First-principles data

Crystal	Symmetry	Theory	Result
Sr2YBiO6	P2_1/c	r²SCAN	O 2p PDOS per atom integrated over occupied states 5.1; barycentre of the filled part of the O 2p band referenced to the valence band edge Ev -1.22 eV
HfZrPd2Ag2In2	P-4m2	r²SCAN	Hf 5d PDOS per atom integrated over occupied states 3.0; occupied Hf 5d band centre relative to EF -2.55 eV; Zr 4d PDOS per atom integrated over occupied states 3.0; occupied Zr 4d band centre relative to EF -2.24 eV; Pd 4d PDOS per atom integrated over occupied states 9.3; occupied Pd 4d band centre relative to EF -3.41 eV
Ga2SnSe4	Cccm	r2SCAN+rVV10	Ga 4s PDOS per atom integrated over occupied states 1.0; barycentre of the filled part of the Ga 4s band referenced to the valence band edge Ev -7.06 eV; Ga 4p PDOS per atom integrated over occupied states 1.7; Sn 5s PDOS per atom integrated over occupied states 1.9; barycentre of the filled part of the Sn 5s band referenced to the valence band edge Ev -5.52 eV; Sn 5p PDOS per atom integrated over occupied states 1.5
Li4PbSnO6	C2	r²SCAN	Pb 6s PDOS per atom integrated over occupied states 0.9; barycentre of the filled part of the Pb 6s band referenced to the valence band edge Ev -6.67 eV; Pb 6p PDOS per atom integrated over occupied states 0.9; barycentre of the filled part of the Pb 6p band referenced to the valence band edge Ev -3.09 eV; Sn 5s PDOS per atom integrated over occupied states 0.7; barycentre of the filled part of the Sn 5s band referenced to the valence band edge Ev -5.52 eV
Tl2FeTiO6	R3	r2SCAN+U	Ti 3d PDOS per atom integrated over occupied states 1.9; occupied Ti 3d band centre relative to EF -4.74 eV; O 2p PDOS per atom integrated over occupied states 5.0; occupied O 2p band centre relative to EF -4.03 eV
RbCd2GaO4	I-42m	r²SCAN	Rb 4p PDOS per atom integrated over occupied states 5.9; barycentre of the filled part of the Rb 4p band referenced to the valence band edge Ev -8.82 eV; Cd 4d PDOS per atom integrated over occupied states 9.9; barycentre of the filled part of the Cd 4d band referenced to the valence band edge Ev -6.62 eV; Ga 4s PDOS per atom integrated over occupied states 0.5; barycentre of the filled part of the Ga 4s band referenced to the valence band edge Ev -4.61 eV
LuY3O6	C2	r²SCAN	O 2p PDOS per atom integrated over occupied states 4.9; barycentre of the filled part of the O 2p band referenced to the valence band edge Ev -1.59 eV
Pt2CuSn4	R-3m	r²SCAN	Pt 5d PDOS per atom integrated over occupied states 9.0; occupied Pt 5d band centre relative to EF -4.00 eV; Cu 3d PDOS per atom integrated over occupied states 9.7; occupied Cu 3d band centre relative to EF -3.25 eV; Sn 5s PDOS per atom integrated over occupied states 1.5; occupied Sn 5s band centre relative to EF -7.51 eV